First-principles data

| Crystal | Symmetry | Case | measured | Method | Remark | Result |
|---|---|---|---|---|---|---|
| GaCsS2-mC16 | C2/c, monoclinic | (001) surface, 5.5 Å thick film | - | PBE+D3 | doubtful: it includes the strain energy of another functional's geometry | specific surface energy 0.4 J m⁻² |
| trigonal ZrSSe | P-3m1, trigonal | sheet, 3 layers thick | ZrSSe (P-3m1): band gap = 1.46 eV (single crystal, n-type, approximate) | r2SCAN+rVV10 | - | computed band gap 0.5 eV |
| BaI2 | P-62m | Te substituting for I (11-fold site), 16.7% Te | - | DFT-PBEsol | - | total magnetization of the cell 1 μB |
| diamond-cubic Ge | - | (111) surface, hydrogen-terminated film, 13.1 Å thick | - | DFT-PBE | - | ionization energy 3.9 eV |